First-principles data

formula	space group	functional	result
Pd6AgGe	P4/mmm, tetragonal	DFT-r2SCAN	interband ε2 (0.5 eV) 100; interband ε2 (0.75 eV) 62; interband ε2 (1 eV) 39; interband ε2 (1.25 eV) 27; interband ε2 (1.5 eV) 22; interband ε2 (2 eV) 19
Y2AuGa2	C2/m, monoclinic	DFT-r2SCAN	interband ε2 (3 eV) 11; interband ε2 (5 eV) 9.1
Pd2GaAl4	R-3m, rhombohedral	DFT-r2SCAN	interband ε2 (0.5 eV) 43; interband ε2 (0.75 eV) 46; interband ε2 (1 eV) 33; interband ε2 (1.25 eV) 25; interband ε2 (1.5 eV) 20; interband ε2 (2 eV) 9.4
ZrIr3B2	P6/mmm, hexagonal	DFT-r2SCAN	interband ε2 (3 eV) 18; interband ε2 (5 eV) 10
Mg3Zn3Ga	C2/m, monoclinic	DFT-r2SCAN	interband ε2 (0.5 eV) 115; interband ε2 (0.75 eV) 53; interband ε2 (1 eV) 36; interband ε2 (1.25 eV) 36; interband ε2 (1.5 eV) 42; interband ε2 (2 eV) 33
CuIr2Te4	Fd-3m, cubic	DFT-r2SCAN	interband ε2 (3 eV) 15; interband ε2 (5 eV) 9.9
VFeRuGe	F-43m, cubic	DFT-r2SCAN	interband ε2 (3 eV) 22; interband ε2 (5 eV) 11
Ca3YSb2	Immm, orthorhombic	r2SCAN+rVV10	interband ε2 (0.5 eV) 7.1; interband ε2 (0.75 eV) 6.7; interband ε2 (1 eV) 7.5; interband ε2 (1.25 eV) 4.3; interband ε2 (1.5 eV) 3.1; interband ε2 (2 eV) 6.0
Sr3YAl8	R3m, rhombohedral	DFT-r2SCAN	interband ε2 (0.5 eV) 95; interband ε2 (0.75 eV) 46; interband ε2 (1 eV) 27; interband ε2 (1.25 eV) 21; interband ε2 (1.5 eV) 24; interband ε2 (2 eV) 19
MgNiGa4	Cmcm	DFT-r2SCAN	interband ε2 (3 eV) 17; interband ε2 (5 eV) 5.9
Ba2NiPt3Sn4	P-4m2, tetragonal	DFT-r2SCAN	interband ε2 (3 eV) 6.1; interband ε2 (5 eV) 8.8
Pd2PtSb4	C2/m, monoclinic	DFT-r2SCAN	interband ε2 (3 eV) 12; interband ε2 (5 eV) 6.1
Ti4InGe7	I-4m2, tetragonal	DFT-r2SCAN	interband ε2 (3 eV) 22; interband ε2 (5 eV) 14
Mg2ZnAl3	R-3m	DFT-r2SCAN	interband ε2 (3 eV) 8.2; interband ε2 (5 eV) 1.8
BaPd5As3	Cmcm	DFT-r2SCAN	interband ε2 (0.5 eV) 62; interband ε2 (0.75 eV) 44; interband ε2 (1 eV) 34; interband ε2 (1.25 eV) 29; interband ε2 (1.5 eV) 21; interband ε2 (2 eV) 18
Sr2Pd2Ag	C2/c	DFT-r2SCAN	interband ε2 (0.5 eV) 40; interband ε2 (0.75 eV) 36; interband ε2 (1 eV) 22; interband ε2 (1.25 eV) 19; interband ε2 (1.5 eV) 15; interband ε2 (2 eV) 12
Y2Ru5InB2	P4/mbm, tetragonal	DFT-r2SCAN	interband ε2 (3 eV) 17; interband ε2 (5 eV) 10
YPdP	P63/mmc, hexagonal	DFT-r2SCAN	interband ε2 (0.5 eV) 8.8; interband ε2 (0.75 eV) 2.6; interband ε2 (1 eV) 5.3; interband ε2 (1.25 eV) 11; interband ε2 (1.5 eV) 18; interband ε2 (2 eV) 19
SrAuZn3	I4mm	DFT-r2SCAN	interband ε2 (3 eV) 5.2; interband ε2 (5 eV) 4.5
RhPd3Si2	Pmc21, orthorhombic	DFT-r2SCAN	interband ε2 (3 eV) 15; interband ε2 (5 eV) 7.8
Cu5Si	P4/mmm, tetragonal	DFT-r2SCAN	interband ε2 (0.5 eV) 117; interband ε2 (0.75 eV) 59; interband ε2 (1 eV) 29; interband ε2 (1.25 eV) 23; interband ε2 (1.5 eV) 17; interband ε2 (2 eV) 18
Y4Se3S2	C2/m, monoclinic	r2SCAN+rVV10	interband ε2 (0.5 eV) 15; interband ε2 (0.75 eV) 9.1; interband ε2 (1 eV) 8.8; interband ε2 (1.25 eV) 4.5; interband ε2 (1.5 eV) 2.3; interband ε2 (2 eV) 0.83
Pt2Ge	I4/mmm, tetragonal	DFT-r2SCAN	interband ε2 (0.5 eV) 32; interband ε2 (0.75 eV) 18; interband ε2 (1 eV) 12; interband ε2 (1.25 eV) 14; interband ε2 (1.5 eV) 17; interband ε2 (2 eV) 15
La6AgAu5	Immm, orthorhombic	DFT-r2SCAN	interband ε2 (3 eV) 4.6; interband ε2 (5 eV) 9.8
TaRu3Al2	P4/mmm	DFT-r2SCAN	interband ε2 (0.5 eV) 15; interband ε2 (0.75 eV) 6.9; interband ε2 (1 eV) 5.4; interband ε2 (1.25 eV) 7.0; interband ε2 (1.5 eV) 8.8; interband ε2 (2 eV) 18
Zr5Bi3P	P63/mcm	DFT-r2SCAN	interband ε2 (3 eV) 12; interband ε2 (5 eV) 12
Bi3As	Pmm2, orthorhombic	r2SCAN+rVV10	interband ε2 (0.5 eV) 101; interband ε2 (0.75 eV) 84; interband ε2 (1 eV) 67; interband ε2 (1.25 eV) 49; interband ε2 (1.5 eV) 43; interband ε2 (2 eV) 41
RhPdB	C2/m, monoclinic	DFT-r2SCAN	interband ε2 (0.5 eV) 61; interband ε2 (0.75 eV) 52; interband ε2 (1 eV) 40; interband ε2 (1.25 eV) 35; interband ε2 (1.5 eV) 25; interband ε2 (2 eV) 19
ScIr2Al	P4/mmm, tetragonal	DFT-r2SCAN	interband ε2 (3 eV) 13; interband ε2 (5 eV) 13
Ta2PdSe4S2	C2/m, monoclinic	r2SCAN+rVV10	interband ε2 (3 eV) 13; interband ε2 (5 eV) 10
YGe	I41/amd, tetragonal	DFT-r2SCAN	interband ε2 (3 eV) 15; interband ε2 (5 eV) 9.3
Ba4LaTa3O12	Im-3m, cubic	DFT-r2SCAN	interband ε2 (0.5 eV) 0.76; interband ε2 (0.75 eV) 0.04; interband ε2 (1 eV) 0.34; interband ε2 (1.25 eV) 1.3; interband ε2 (1.5 eV) 1.6; interband ε2 (2 eV) 0.39